Simulation summary

Task: estimate the LAK on r2SCAN geometries result for an H atom (of a hydroxyl; nearest O at 1.015 and 1.53 Å; its O has Ga at 1.86 Å (which has 5 O), In at 2.11 Å (6 O)) at interstitial H (charge +1; as a hydroxyl; nearest metals Ga at 2.3 Å, In at 2.7 Å, In at 2.7 Å, In at 2.9 Å and In at 2.9 Å) in amorphous 3:1:2 indium-gallium-zinc oxide (remark: such values missed their lab check, which had only other elements; a learned potential made the glass; includes a lasting rearrangement of the glass).
Answer: quadrupole coupling C_Q of ²H 0.154 MHz and field-gradient asymmetry η 0.14

Task: estimate the r2SCAN meta-GGA result for an H atom (of a hydroxyl; nearest O at 0.973 and 1.92 Å; its O has In at 2.10 Å (which has 6 O), In at 2.20 Å (5 O), In at 2.32 Å (6 O)) at interstitial H (charge +1; as a hydroxyl; nearest metals Zn at 2.3 Å, In at 2.5 Å, In at 2.5 Å, In at 2.7 Å and In at 2.8 Å) in amorphous In-Zn oxide (In:Zn = 1:3) (remark: such values missed their lab check, which had only other elements; a learned potential made the glass).
Answer: quadrupole coupling C_Q of ²H 0.269 MHz and field-gradient asymmetry η 0.08

Task: estimate the r2SCAN meta-GGA result for an H atom (of a hydroxyl; nearest O at 0.967 and 2.35 Å; its O has In at 2.20 Å (which has 6 O), In at 2.20 Å (5 O), In at 2.48 Å (4 O)) at interstitial H (charge -1; as a hydroxyl; nearest metals In at 2.5 Å, In at 2.5 Å, Zn at 2.9 Å, In at 2.9 Å and Zn at 3.0 Å) in amorphous 2:1:3 indium-gallium-zinc oxide (remark: such values missed their lab check, which had only other elements; a learned potential made the glass; metals trap two of the electrons, and in HSE06 such forms are almost never as stable as charge +1; includes a lasting rearrangement of the glass).
Answer: quadrupole coupling C_Q of ²H 0.301 MHz and field-gradient asymmetry η 0.05

Q: What does HSE06 on r2SCAN geometries give for an H atom (of a hydroxyl; nearest O at 1.004 and 1.64 Å; its O has Ga at 1.94 Å (which has 4 O), In at 2.28 Å (6 O), In at 2.40 Å (4 O)) at interstitial H (charge -1; as a hydroxyl; nearest metals Ga at 2.3 Å, Ga at 2.6 Å, In at 2.6 Å, Ga at 2.6 Å and In at 2.7 Å) in amorphous oxide of In and Ga in the atomic ratio 1:1 (remark: such values missed their lab check, which had only other elements; a learned potential made the glass; metals trap two of the electrons, and in HSE06 such forms are almost never as stable as charge +1; includes a lasting rearrangement of the glass)?
A: The quadrupole coupling C_Q of ²H is 0.181 MHz and the field-gradient asymmetry η is 0.07.

Q: What does r2SCAN meta-GGA give for an H atom (of a hydroxyl; nearest O at 0.995 and 1.75 Å; its O has In at 2.17 Å (which has 5 O), In at 2.25 Å (6 O), In at 2.28 Å (6 O)) at interstitial H (charge -1; as a hydroxyl; nearest metals In at 2.6 Å, In at 2.6 Å, In at 2.7 Å, Zn at 2.9 Å and In at 2.9 Å) in amorphous oxide of In and Zn in the atomic ratio 5:1 (remark: such values missed their lab check, which had only other elements; a learned potential made the glass; it may ionize in a larger cell; metals trap two of the electrons, and in HSE06 such forms are almost never as stable as charge +1; includes a lasting rearrangement of the glass)?
A: The quadrupole coupling C_Q of ²H is 0.207 MHz and the field-gradient asymmetry η is 0.04.

Q: What does LAK on r2SCAN geometries give for an H atom (of a hydroxyl; nearest O at 1.027 and 1.52 Å; its O has In at 2.14 Å (which has 5 O), In at 2.28 Å (5 O), In at 2.34 Å (6 O)) at interstitial H (charge +1; as a hydroxyl; nearest metals In at 2.6 Å, In at 2.7 Å, In at 2.7 Å, In at 2.9 Å and In at 2.9 Å) in a-In2O3 (remark: such values missed their lab check, which had only other elements; a learned potential made the glass)?
A: The quadrupole coupling C_Q of ²H is 0.134 MHz and the field-gradient asymmetry η is 0.05.

Q: What does r2SCAN meta-GGA give for an H atom (neighbours In at 1.94 Å (which has 5 O), In at 2.23 Å (5 O), In at 2.24 Å (5 O); nearest O at 2.61 and 2.65 Å) at an O vacancy holding two H (charge +2; as one H on metal and a hydroxyl; the missing O was bonded to 3 In and 1 Ga; nearest metals In at 2.1 Å, In at 2.2 Å, Ga at 2.4 Å, In at 2.4 Å and Ga at 3.7 Å) in amorphous In-Ga-Zn oxide (In:Ga:Zn = 3:2:1) (remark: such values missed their lab check, which had only other elements; a learned potential made the glass)?
A: The quadrupole coupling C_Q of ²H is 0.020 MHz and the field-gradient asymmetry η is 0.47.

Q: What does r2SCAN meta-GGA give for an H atom (neighbours Ga at 1.61 Å (which has 3 O), Zn at 1.95 Å (3 O); nearest O at 2.84 and 2.88 Å) at an O vacancy holding two H (charge +2; as one H on metal and a hydroxyl; the missing O was bonded to 2 Ga and 1 Zn; nearest metals Ga at 1.8 Å, Zn at 2.2 Å, Ga at 2.9 Å, Zn at 3.1 Å and Ga at 3.2 Å) in amorphous oxide of Ga and Zn in the atomic ratio 1:1 (remark: such values missed their lab check, which had only other elements; a learned potential made the glass)?
A: The quadrupole coupling C_Q of ²H is 0.074 MHz and the field-gradient asymmetry η is 0.13.

Task: estimate the r2SCAN meta-GGA result for an H atom (neighbours Zn at 1.61 Å (which has 3 O), Zn at 1.68 Å (3 O); nearest O at 2.59 and 2.74 Å) at interstitial H (charge -1; as H on metal; nearest metals Zn at 1.6 Å, Zn at 1.7 Å, Zn at 2.9 Å, Zn at 3.1 Å and Ga at 3.2 Å) in amorphous oxide of Ga and Zn in the atomic ratio 1:2 (remark: such values missed their lab check, which had only other elements; a learned potential made the glass; usually not the lowest form at this charge).
Answer: quadrupole coupling C_Q of ²H 0.067 MHz and field-gradient asymmetry η 0.49

Task: estimate the LAK on r2SCAN geometries result for an H atom (neighbours Ga at 1.54 Å (which has 3 O), Ga at 1.93 Å (4 O); nearest O at 2.29 and 2.46 Å) at an O vacancy holding one H (charge -1; as H on metal; the missing O was bonded to 3 Ga; nearest metals Ga at 1.7 Å, Ga at 1.8 Å, Ga at 2.2 Å, In at 3.2 Å and Ga at 3.4 Å) in amorphous oxide of In and Ga in the atomic ratio 1:5 (remark: such values missed their lab check, which had only other elements; a learned potential made the glass; metals trap two of the electrons, and in HSE06 such forms are almost never as stable as charge +1).
Answer: quadrupole coupling C_Q of ²H 0.105 MHz and field-gradient asymmetry η 0.16

Q: What does LAK on r2SCAN geometries give for an H atom (neighbours In at 1.79 Å (which has 5 O); nearest O at 2.86 and 2.91 Å) at interstitial H (charge -1; as H on metal; nearest metals In at 1.8 Å, Zn at 2.6 Å, In at 3.1 Å, Zn at 3.1 Å and Zn at 3.1 Å) in amorphous In-Zn oxide (In:Zn = 1:1) (remark: such values missed their lab check, which had only other elements; a learned potential made the glass; usually not the lowest form at this charge)?
A: The quadrupole coupling C_Q of ²H is 0.053 MHz and the field-gradient asymmetry η is 0.03.

Q: What does r2SCAN meta-GGA give for an H atom (neighbours Ga at 1.60 Å (which has 3 O), Ga at 1.77 Å (4 O); nearest O at 2.39 and 2.66 Å) at an O vacancy holding one H (charge +1; as H on metal; the missing O was bonded to 3 Ga; nearest metals Ga at 1.9 Å, Ga at 2.0 Å, Ga at 2.3 Å, Ga at 3.4 Å and Ga at 3.4 Å) in amorphous Ga-Zn oxide (Ga:Zn = 5:1) (remark: such values missed their lab check, which had only other elements; a learned potential made the glass)?
A: The quadrupole coupling C_Q of ²H is 0.105 MHz and the field-gradient asymmetry η is 0.07.

Task: estimate the LAK on r2SCAN geometries result for an H atom (of a hydroxyl; nearest O at 0.977 and 1.90 Å; its O has Zn at 2.01 Å (which has 4 O), Zn at 2.01 Å (4 O), Zn at 2.04 Å (4 O)) at interstitial H (charge +1; as a hydroxyl; nearest metals Zn at 2.4 Å, Zn at 2.5 Å, Zn at 2.6 Å, Zn at 2.6 Å and Ga at 2.8 Å) in amorphous Ga-Zn oxide (Ga:Zn = 1:5) (remark: such values missed their lab check, which had only other elements; a learned potential made the glass).
Answer: quadrupole coupling C_Q of ²H 0.255 MHz and field-gradient asymmetry η 0.02

Q: What does r2SCAN meta-GGA give for an H atom (of a hydroxyl; nearest O at 0.990 and 1.58 Å; its O has Zn at 1.96 Å (which has 4 O), In at 2.12 Å (6 O)) at interstitial H (charge -1; as a hydroxyl; nearest metals In at 2.5 Å, Zn at 2.5 Å, In at 2.6 Å, In at 2.7 Å and In at 3.0 Å) in amorphous oxide of In and Zn in the atomic ratio 2:1 (remark: such values missed their lab check, which had only other elements; a learned potential made the glass; it may ionize in a larger cell; metals trap two of the electrons, and in HSE06 such forms are almost never as stable as charge +1)?
A: The quadrupole coupling C_Q of ²H is 0.209 MHz and the field-gradient asymmetry η is 0.05.

Q: What does HSE06 on r2SCAN geometries give for an H atom (neighbours Ga at 1.86 Å (which has 4 O), In at 1.89 Å (6 O); nearest O at 2.55 and 2.62 Å) at an O vacancy holding one H (charge -1; as H on metal; the missing O was bonded to 2 In and 1 Ga; nearest metals Ga at 1.9 Å, In at 2.1 Å, In at 2.3 Å, In at 3.2 Å and Ga at 3.3 Å) in amorphous oxide of In and Ga in the atomic ratio 2:1 (remark: such values missed their lab check, which had only other elements; a learned potential made the glass; metals trap two of the electrons, and in HSE06 such forms are almost never as stable as charge +1)?
A: The quadrupole coupling C_Q of ²H is 0.062 MHz and the field-gradient asymmetry η is 0.20.

Q: What does LAK on r2SCAN geometries give for an H atom (neighbours In at 1.81 Å (which has 5 O), Zn at 1.81 Å (4 O); nearest O at 2.54 and 2.56 Å) at interstitial H (charge -1; as H on metal; nearest metals In at 1.8 Å, Zn at 1.8 Å, Zn at 2.8 Å, Zn at 2.9 Å and Zn at 3.0 Å) in amorphous oxide of In and Zn in the atomic ratio 1:5 (remark: such values missed their lab check, which had only other elements; a learned potential made the glass; usually not the lowest form at this charge)?
A: The quadrupole coupling C_Q of ²H is 0.069 MHz and the field-gradient asymmetry η is 0.12.